Computed values

According to G0W0@ωB97X-D3(BJ)//ωB97X-D3(BJ), gaseous InMe2(Me-amd) (name: (N,N'-dimethylacetamidinato)dimethylindium) (remark: not checked against measurements) has an ionisation energy of occupied level 20, counted from the highest, degenerate levels grouped of 23.2 eV, an ionisation energy of occupied level 21, counted from the highest, degenerate levels grouped of 23.4 eV, an ionisation energy of occupied level 22, counted from the highest, degenerate levels grouped of 23.7 eV, an ionisation energy of occupied level 23, counted from the highest, degenerate levels grouped of 26.4 eV and an ionisation energy of occupied level 24, counted from the highest, degenerate levels grouped of 28.9 eV.

At the G0W0@ωB97X-D3(BJ)//ωB97X-D3(BJ) level, gaseous InMe2Ph (name: dimethyl(phenyl)indium) (remark: not checked against measurements) shows an ionisation energy of occupied level 20, counted from the highest, degenerate levels grouped of 26.0 eV.